Simulation summary

Crystal, Case, Theory, Remark, Thermochemical threshold energy at 0 K [eV]
the gas-phase dissociative ionization e⁻ + YCp2(SH) → YCp(SH) + Cp⁺ + 2 e⁻, -, r2SCAN-D4//ωB97X-D3(BJ), not checked against measurements, 12.68
the gas-phase dissociative ionization e⁻ + Pd(NH2)(hfac) → Pd(hfac)⁺ + NH2 + 2 e⁻, hfac: hexafluoroacetylacetonato, PBE0-D3(BJ)//ωB97X-D3(BJ), not checked against measurements, 10.72
gas-phase dissociative ionization e⁻ + CrO2(NEtMe)2 → CrO2(NEtMe) + NEtMe⁺ (rearranged) + 2 e⁻, -, ωB97M-V//ωB97X-D3(BJ), not checked against measurements; the double hybrid and the other functionals disagree, 7.31
gas-phase dissociative ionization e⁻ + SnCl3(NMe2) → SnCl3 + NMe2⁺ (rearranged) + 2 e⁻, -, CCSD(T)//ωB97X-D3(BJ), not checked against measurements, 8.38
gas-phase dissociative ionization e⁻ + Te(NMe2) → Te + NMe2⁺ (rearranged) + 2 e⁻, -, r2SCAN-D4//ωB97X-D3(BJ), not checked against measurements, 7.78
gas-phase ion-pair formation e⁻ + ZnH(NMe2) → ZnH⁻ + NMe2⁺ (rearranged) + e⁻, -, B2GP-PLYP-D3(BJ)//ωB97X-D3(BJ), not checked against measurements, 8.02
the gas-phase dissociative electron attachment e⁻ + MgCp(vinyl) → Mg(vinyl)⁻ + Cp, -, B2GP-PLYP-D3(BJ)//ωB97X-D3(BJ), not checked against measurements, 2.74
gas-phase dissociative ionization e⁻ + AsMe2(tBu) → AsMe(tBu)⁺ + CH3 + 2 e⁻, -, PBE0-D3(BJ)//ωB97X-D3(BJ), not checked against measurements, 9.95
the gas-phase dissociative electron attachment e⁻ + CrOCl4 → CrOCl3 + Cl⁻, -, CCSD(T)//ωB97X-D3(BJ), not checked against measurements; some of this molecule's thresholds have a large triples correction, -3.05
gas-phase dissociative ionization e⁻ + Ge(SMe)4 → Ge(SMe)3 + SMe⁺ (rearranged) + 2 e⁻, -, PBE0-D3(BJ)//ωB97X-D3(BJ), not checked against measurements, 11.04
the gas-phase ion-pair formation e⁻ + Al(OH)(Me-amd)2 → Al(OH)(Me-amd)⁺ + Me-amd⁻ + e⁻, "Me-amd: N,N'-dimethylacetamidinato", B2GP-PLYP-D3(BJ)//ωB97X-D3(BJ), not checked against measurements, 8.19
fragmentation of the vapor-phase THF complex Co(CO)(NO)(C4H8O) on electron capture into a Co(CO)(NO)⁻ ion and a THF molecule, thf: tetrahydrofuran, r2SCAN-D4//ωB97X-D3(BJ), not checked against measurements, -0.34
gas-phase dissociative ionization e⁻ + Zr(MeCp)(OMe) → Zr(MeCp) + OCH3⁺ (rearranged) + 2 e⁻, -, CCSD(T)//ωB97X-D3(BJ), not checked against measurements; a ground state's spin is unsure, 12.53
dissociative ionization channel AlCl3(thf) + e⁻ → AlCl2(thf)⁺ + Cl + 2 e⁻ in the gas phase, thf: tetrahydrofuran, CCSD(T)//ωB97X-D3(BJ), not checked against measurements, 11.00
gas-phase ion-pair formation e⁻ + MgH(NEt2) → MgH⁻ + NEt2⁺ (rearranged) + e⁻, -, ωB97M-V//ωB97X-D3(BJ), not checked against measurements, 7.35
the gas-phase dissociative electron attachment e⁻ + WCl5(NHtBu) → WCl5 + NHtBu⁻, -, B2GP-PLYP-D3(BJ)//ωB97X-D3(BJ), not checked against measurements, 1.82
electron-impact ion-pair formation from gas-phase NbCl5(NH3) giving NbCl4(NH3)⁺ and Cl⁻, -, CCSD(T)//ωB97X-D3(BJ), not checked against measurements, 6.78
gas-phase ion-pair formation e⁻ + Co(C2Me2)(CO)2(NO) → Co(C2Me2)(CO)2⁺ + NO⁻ + e⁻, C2Me2: 2-butyne, r2SCAN-D4//ωB97X-D3(BJ), not checked against measurements, 8.71
gas-phase dissociative ionization e⁻ + Mg(NH2)(OtBu) → Mg(OtBu)⁺ (rearranged) + NH2 + 2 e⁻, -, CCSD(T)//ωB97X-D3(BJ), not checked against measurements, 10.66
gas-phase dissociative ionization e⁻ + Pt(CO)3(SMe2) → Pt(CO)3 + Me2S⁺ + 2 e⁻, -, B2GP-PLYP-D3(BJ)//ωB97X-D3(BJ), not checked against measurements, 9.16
Nb(i-C3H7)Cl4(g) + e⁻ → NbCl4(g) + i-C3H7⁻(g), -, ωB97M-V//ωB97X-D3(BJ), not checked against measurements, 1.62
gas-phase dissociative electron attachment e⁻ + CoFCl(tmeda) → CoF(tmeda) + Cl⁻, tmeda: tetramethylethylenediamine, PBE0-D3(BJ)//ωB97X-D3(BJ), not checked against measurements, 1.09
gas-phase DEA channel SnCl3(NCO) + e⁻ → SnCl3⁻ + NCO, -, CCSD(T)//ωB97X-D3(BJ), not checked against measurements, -0.53
gas-phase dissociative ionization e⁻ + Ti(OMe)4(AsH3) → Ti(OMe)4 + AsH3⁺ + 2 e⁻, -, ωB97M-V//ωB97X-D3(BJ), not checked against measurements, 9.83
the gas-phase dissociative ionization e⁻ + Hf(NMe2)3(O2CH) → Hf(NMe2)2(O2CH) + NMe2⁺ (rearranged) + 2 e⁻, -, ωB97M-V//ωB97X-D3(BJ), not checked against measurements, 9.98
dissociative electron capture by TaCl4(NH2) in the gas phase giving TaCl4 + NH2⁻, -, CCSD(T)//ωB97X-D3(BJ), not checked against measurements, 2.95
gas-phase ion-pair formation e⁻ + Ti(OMe)4(AsH3) → Ti(OMe)4⁻ + AsH3⁺ + e⁻, -, ωB97M-V//ωB97X-D3(BJ), not checked against measurements, 9.33
the gas-phase dissociative electron attachment e⁻ + ZrPh(OMe)3 → Zr(OMe)3⁻ + Ph, -, PBE0-D3(BJ)//ωB97X-D3(BJ), not checked against measurements, 3.19
gas-phase dissociative electron attachment e⁻ + MoCl(PMe3) → Mo(PMe3)⁻ (as loosely held pieces) + Cl, -, CCSD(T)//ωB97X-D3(BJ), not checked against measurements, 4.54
gas-phase dissociative electron attachment e⁻ + CrCp(CO)(NO) → CrCp(CO)⁻ + NO, -, r2SCAN-D4//ωB97X-D3(BJ), not checked against measurements; a structure keeps a stray imaginary mode, 2.09
gas-phase dissociative electron attachment e⁻ + CrCp(NH2) → CrCp + NH2⁻, -, B2GP-PLYP-D3(BJ)//ωB97X-D3(BJ), not checked against measurements, 3.00
gas-phase dissociative ionization e⁻ + RhCp(CO)(thf) → Rh(CO)(thf)⁺ + Cp + 2 e⁻, thf: tetrahydrofuran, B2GP-PLYP-D3(BJ)//ωB97X-D3(BJ), not checked against measurements; a ground state's spin is unsure, 9.94